Compound	Space group	Case	Theory	Remark	Result
ZnGeFe4O8	F-43m	-	rSCAN	-	electronic density of states near the Fermi level (within about 0.4 eV) 0.350 states/eV per atom; spin polarisation near the Fermi level -99.97 %; largest on-site spin moment 3.902 μB
Ni4MnCu3	I4/mmm	-	r2SCAN meta-GGA	doubtful	electronic density of states near the Fermi level (within about 0.4 eV) 0.771 states/eV per atom; spin polarisation near the Fermi level -46.00 %
NbMoN$_{2}$	P6$_{3}$/mmc	neutral H$_\text{i}$, 32 atoms/cell	DFT (PBE)	-	electronic density of states near the Fermi level (within about 0.4 eV) 0.282 states/eV per atom
NbW$_{2}$MoSe$_{8}$	Pmm2	neutral Vac$_\text{Se}$ (next to 2 Nb and 1 W), 24 atoms/cell	GFN1-xTB (tight binding)	-	electronic density of states near the Fermi level (within about 0.4 eV) 0.253 states/eV per atom
ordered Zr$_{0.75}$Ti$_{1.25}$N	Amm2	neutral Ti$_\text{Zr}$ (site 2 of 3), 24 atoms/cell	DFT (PBE)	-	electronic density of states near the Fermi level (within about 0.4 eV) 0.545 states/eV per atom
Li$_{2}$AuCd	Fm$\bar{3}$m	Ga$_\text{Cd}$, 1 out of 8	DFT (PBEsol)	-	electronic density of states near the Fermi level (within about 0.4 eV) 0.292 states/eV per atom
Li$_{2}$AuGe	F$\bar{4}$3m	neutral Vac$_\text{Li}$ (next to 4 Au and 4 Li), 32 atoms/cell	r2SCAN meta-GGA	-	electronic density of states near the Fermi level (within about 0.4 eV) 0.261 states/eV per atom
HfTaN2	Amm2	-	r2SCAN meta-GGA	-	electronic density of states near the Fermi level (within about 0.4 eV) 0.309 states/eV per atom